Computed values

## HF₂⁻-induced cleavage of the Sn-O bond in the Sn(CH₃)₂(OH)-OSn(OH)₂CH₃ cluster model of a tin-oxo resist, in aqueous solution, extra explicit waters: 3, etchant: 1 M, path: new group binds to the metal first
PBE0-D3(BJ)/SMD//B3LYP-D4 results
remark: this method missed its lab check; includes the metal's uptake of water; the metal may hold too few waters; forms with a further bridge, which can be much lower, were left out
free energy of the pre-reaction complex with respect to the isolated reactants at 25 °C: 12.9 kJ mol⁻¹
Gibbs energy of activation for TS1 measured from the separated reactants (Sn-F formation and H transfer, 25 °C): 20.3 kJ mol⁻¹
ΔG(INT1) at 25 °C relative to separated reactants (scissile bond intact, incoming non-water ligand coordinated to the metal): -10.6 kJ mol⁻¹
relative Gibbs energy ΔG of INT2 (bond uncleaved, incoming non-water group bound to the metal, 25 °C, separated reactants as zero): -27.4 kJ mol⁻¹
Gibbs free energy of TS3 (2 H transfers) relative to the separated reactants at 25 °C: 10.6 kJ mol⁻¹
Gibbs free energy at 25 °C of the 3rd intermediate (bond uncleaved, newly coordinated non-aqua ligand on the metal) minus that of the isolated reactants: -26.7 kJ mol⁻¹

## cleavage of the Si–N bond by aqueous H₂PO₄⁻ in the Si(CH₃)(NH₂)₂-NHSiH₃ cluster model of SiCN, 3 added explicit waters, c(etchant) = 1 mol/L, along the associative path
PBE0-D3(BJ)/SMD//B3LYP-D4 results
remark: this method missed its lab check
free energy of the pre-reaction complex with respect to the isolated reactants at 25 °C: 1.9 kJ mol⁻¹
relative Gibbs energy of TS1 (Si-O formation, 25 °C, separated reactants taken as zero): 27.5 kJ mol⁻¹
free energy of intermediate 1 (adduct) at 25 °C with respect to the separated reactants: -16.6 kJ mol⁻¹
G(TS2) − G(separated reactants) for H transfer at 25 °C: -1.7 kJ mol⁻¹
Gibbs free energy of the second intermediate (adduct) relative to the separated reactants at 25 °C: -11.5 kJ mol⁻¹
free energy of the third transition state (Si-N bond breaking) with respect to the isolated reactants at 25 °C: 5.4 kJ mol⁻¹

## H₃PO₄-mediated Ge–Si bond hydrolysis in GeH₂(OH)–SiH₃ (SiGe cluster model) in water, direct reaction in 1 M etchant without forming an adduct, 3 extra explicit solvent waters
ωB97M-V/SMD//B3LYP-D4 results
remark: this method missed its lab check
free energy of the pre-reaction complex with respect to the isolated reactants at 25 °C: 24.2 kJ mol⁻¹
ΔG‡(TS1) from separated reactants for Ge–O formation, Ge–Si cleavage and H transfer at 25 °C: 171.8 kJ mol⁻¹
relative free energy of the post-cleavage intermediate carrying a new group on its center (25 °C, sum of isolated reactants set to zero): 164.5 kJ mol⁻¹
relative Gibbs energy of TS2 (3 H transfers, 25 °C, separated reactants = 0): 167.2 kJ mol⁻¹
Gibbs free energy of the product complex relative to the separated reactants at 25 °C: -1.5 kJ mol⁻¹

## aqueous cleavage of the Si-O bond of Si-OH at a bridgehead of the cage Si(OSiH2O)3SiH (a cluster model of SiO2) by OH⁻, 3 added explicit waters, c(etchant) = 1 mol/L, along the associative path
r2SCAN-D4/SMD//B3LYP-D4 results
remark: this method missed its lab check
free energy of the pre-reaction complex with respect to the isolated reactants at 25 °C: -19.2 kJ mol⁻¹
Gibbs energy of activation for TS1 measured from the separated reactants (Si-O formation and H transfer, 25 °C): 43.5 kJ mol⁻¹
ΔG of the adduct intermediate with respect to the separate reactants at 25 °C: 2.7 kJ mol⁻¹
ΔG_TS2 relative to the free reactants (Si-O breaking, T = 25 °C): 46.5 kJ mol⁻¹
Gibbs free energy of the product complex relative to the separated reactants at 25 °C: -19.9 kJ mol⁻¹

## aqueous Si–N hydrolysis of the Si(NH₂)₃-NH₂ cluster model of SiN_x with water as the attacking species, 1 further explicit water, in pure water, associative path
ωB97M-V/SMD//B3LYP-D4 results
remark: this method missed its lab check
free energy of the pre-reaction complex with respect to the isolated reactants at 25 °C: 13.9 kJ mol⁻¹
Gibbs energy change at 25 °C on going from the separated reactants to transition state 1 (Si-O formation accompanied by 2 H transfers): 89.7 kJ mol⁻¹
ΔG of the adduct intermediate with respect to the separate reactants at 25 °C: 2.6 kJ mol⁻¹
Gibbs free energy of the product complex relative to the separated reactants at 25 °C: -38.5 kJ mol⁻¹

## cleavage of the Si–N bond by H₃PO₄ in water for the Si(OH)₃-N(CH₃)SiH₃ cluster model of SiCN, 3 added explicit waters, c(etchant) = 1 mol/L, along the associative path
r2SCAN-D4/SMD//B3LYP-D4 results
remark: this method missed its lab check
free energy of the pre-reaction complex with respect to the isolated reactants at 25 °C: 0.7 kJ mol⁻¹
relative Gibbs energy of TS1 (Si-O formation, 25 °C, separated reactants taken as zero): 26.7 kJ mol⁻¹
ΔG of the adduct intermediate with respect to the separate reactants at 25 °C: -4.0 kJ mol⁻¹
Gibbs free energy of the product complex relative to the separated reactants at 25 °C: -62.8 kJ mol⁻¹

## cleavage of the Ti–O bond by aqueous OH⁻ in the Ti(OH)₃-OTi(OH)₃ cluster model of TiO₂, 4 additional explicit water molecules, 1 M etchant, hydrolysis
r2SCAN-D4/SMD//B3LYP-D4 results
remark: this method missed its lab check; includes the metal's uptake of water; the metal may hold too few waters; forms with a further bridge, which can be much lower, were left out
free energy of the pre-reaction complex with respect to the isolated reactants at 25 °C: -52.1 kJ mol⁻¹
activation free energy ΔG‡ for breaking the Ti-O bond at 25 °C (referenced to infinitely separated reactants): -10.4 kJ mol⁻¹
Gibbs free energy of the product complex relative to the separated reactants at 25 °C: -24.1 kJ mol⁻¹

## the aqueous cleavage of the Si-H bond of SiH3-H by water (helped by NH3), 3 further explicit waters, etchant at 1 mol/L, associative path
LC-ωPBE-D3(BJ)/SMD//B3LYP-D4 results
remark: this method missed its lab check
free energy of the pre-reaction complex with respect to the isolated reactants at 25 °C: 26.3 kJ mol⁻¹
Gibbs energy of activation for TS1 measured from the separated reactants (Si-O formation and H transfer, 25 °C): 72.4 kJ mol⁻¹
free energy of intermediate 1 (adduct) at 25 °C with respect to the separated reactants: 67.8 kJ mol⁻¹
ΔG(separated reactants → Int2) at 25 °C, with the bond cleaved and a new substituent on the central atom: 82.0 kJ mol⁻¹
Gibbs free energy of the product complex relative to the separated reactants at 25 °C: -34.7 kJ mol⁻¹

## aqueous cleavage of the Ge-S bond of Ge(OH)3-SGeH3 (a cluster model of sulfur-passivated germanium) by H3PO4, 3 added explicit waters, c(etchant) = 1 mol/L, along the associative path
ωB97M-V/C-PCM//B3LYP-D4 results
remark: this method missed its lab check
free energy of the pre-reaction complex with respect to the isolated reactants at 25 °C: 24.3 kJ mol⁻¹

## cleavage of the Ti–O bond by aqueous HF₂⁻ in the Ti(OH)F₂-OTi(OH)₃ cluster model of TiO₂, extra explicit waters: 3, etchant: 1 M, path: new group binds to the metal first
PBE0-D3(BJ)/SMD//B3LYP-D4 results
remark: this method missed its lab check; includes the metal's uptake of water; the metal may hold too few waters; forms with a further bridge, which can be much lower, were left out
free energy of the pre-reaction complex with respect to the isolated reactants at 25 °C: -17.9 kJ mol⁻¹
Gibbs energy of activation for TS1 measured from the separated reactants (Ti-F formation and H transfer, 25 °C): 8.9 kJ mol⁻¹
ΔG(INT1) at 25 °C relative to separated reactants (scissile bond intact, incoming non-water ligand coordinated to the metal): -37.0 kJ mol⁻¹
ΔG‡(TS2) with respect to the separated reactants for Ti–F bond formation at 25 °C: -10.3 kJ mol⁻¹
relative Gibbs energy ΔG of INT2 (bond uncleaved, incoming non-water group bound to the metal, 25 °C, separated reactants as zero): -62.2 kJ mol⁻¹
Gibbs free energy of TS3 (2 H transfers) relative to the separated reactants at 25 °C: -4.0 kJ mol⁻¹

## AlCl₂(H₂O)-NH₂ + H₂O₂ reaction in water (Al–N bond oxidation, cluster model of AlN), with 3 extra water molecules treated explicitly, 1 mol L⁻¹ etchant, oxidation via a multistep mechanism
ωB97M-V/SMD//B3LYP-D4 results
remark: this method missed its lab check; includes the metal's uptake of water; the metal may hold too few waters
free energy of the pre-reaction complex with respect to the isolated reactants at 25 °C: -5.3 kJ mol⁻¹
Gibbs energy of activation for TS1 measured from the separated reactants (Al-O formation and H transfer, 25 °C): 50.8 kJ mol⁻¹
relative Gibbs energy ΔG of the intermediate (bond uncleaved, incoming non-water group bound to the metal, 25 °C, separated reactants as zero): -1.1 kJ mol⁻¹
Gibbs free energy of the product complex relative to the separated reactants at 25 °C: -96.8 kJ mol⁻¹

## rupture of the silicon-silicon bond of SiH₂-SiH₂ by the aqueous OH⁻ anion in the SiH₂(SiH₂)₄ ring used to model amorphous silicon, 3 added explicit waters, c(etchant) = 1 mol/L, along the associative path
ωB97M-V/SMD//B3LYP-D4 results
remark: this method missed its lab check
free energy of the pre-reaction complex with respect to the isolated reactants at 25 °C: 29.4 kJ mol⁻¹
relative Gibbs energy of TS1 (Si-O formation, 25 °C, separated reactants taken as zero): 42.8 kJ mol⁻¹
free energy of intermediate 1 (adduct) at 25 °C with respect to the separated reactants: 24.8 kJ mol⁻¹
ΔG(TS2, Si–Si cleavage) vs. separated reactants at 25 °C: 53.2 kJ mol⁻¹
ΔG(separated reactants → Int2) at 25 °C, with the bond cleaved and a new substituent on the central atom: 10.4 kJ mol⁻¹
relative Gibbs energy of the third transition state (hydrogen transfer, 25 °C, separated reactants = 0): 23.6 kJ mol⁻¹

## aqueous cleavage of the Ga-N bond of GaCl₂(H₂O)-NHGa(OH)₂(H₂O) (a cluster model of GaN) by H₂O₂ (keeping its O-O bond), extra explicit waters: 3, etchant: 1 M, path: new group binds to the metal first
LC-ωPBE-D3(BJ)/SMD//B3LYP-D4 results
remark: this method missed its lab check; includes the metal's uptake of water; the metal may hold too few waters; forms with a further bridge, which can be much lower, were left out
free energy of the pre-reaction complex with respect to the isolated reactants at 25 °C: 4.8 kJ mol⁻¹
Gibbs energy of activation for TS1 measured from the separated reactants (Ga-O formation and H transfer, 25 °C): 39.2 kJ mol⁻¹
relative Gibbs energy ΔG of the intermediate (bond uncleaved, incoming non-water group bound to the metal, 25 °C, separated reactants as zero): 4.0 kJ mol⁻¹
ΔG_TS2 relative to the free reactants (Ga-N breaking, T = 25 °C): 86.4 kJ mol⁻¹
Gibbs free energy of the product complex relative to the separated reactants at 25 °C: -0.2 kJ mol⁻¹

## Si–Ge bond oxidation by aqueous H₂O₂/HF in the SiH(GeH₃)(OH)-GeH₃ cluster model of SiGe, 3 extra explicit H2O, preassociated etchant at 1 mol/L, multistep oxidation
PBE0-D3(BJ)/SMD//B3LYP-D4 results
remark: this method missed its lab check
free energy of the pre-reaction complex with respect to the isolated reactants at 25 °C: 12.5 kJ mol⁻¹
Gibbs energy change at 25 °C on going from the separated reactants to transition state 1 (Si-O formation accompanied by 5 H transfers): 62.9 kJ mol⁻¹
ΔG of the adduct intermediate with respect to the separate reactants at 25 °C: 47.7 kJ mol⁻¹
G(TS2) − G(separated reactants), Ge–O forms, Si–Ge breaks, O–O breaks, 3 H transfers, 25 °C: 77.5 kJ mol⁻¹
Gibbs free energy of the product complex relative to the separated reactants at 25 °C: -433.8 kJ mol⁻¹

## the aqueous cleavage of the Si-Si bond of Si(SiH3)2(OH)-SiH3 (a cluster model of silicon) by two HF, 3 further explicit waters, etchant at 1 mol/L, its parts already together, associative path
PBE0-D3(BJ)/SMD//B3LYP-D4 results
remark: this method missed its lab check
free energy of the pre-reaction complex with respect to the isolated reactants at 25 °C: 24.3 kJ mol⁻¹

## the aqueous cleavage of the Si-O bond of Si(OPO(OH)2)(OSiH3)2-OSiH3 (a cluster model of SiO2) by H3PO4, 3 further explicit waters, etchant at 1 mol/L, associative path
LC-ωPBE-D3(BJ)/SMD//B3LYP-D4 results
remark: this method missed its lab check
free energy of the pre-reaction complex with respect to the isolated reactants at 25 °C: -13.4 kJ mol⁻¹